First-principles data

Formula  System  Theory  Remark  Stable charge state at the VBM of 4H-SiC [e]  Stable charge state for EF at the 4H-SiC conduction band minimum [e]
a C vacancy with N in place of Si beside it near the interface of SiO2 on the polar faces of 4H-SiC  3.8 Å into the 4H-SiC from interface 1, the Si face, (0001), of 4H-SiC against SiO2  DFT-r2SCAN  one site in one model; shallow levels aren't counted; the defect moves or rebonds away from this site; includes a wider rearrangement of the stack; a broken-symmetry spin state  0.00  -3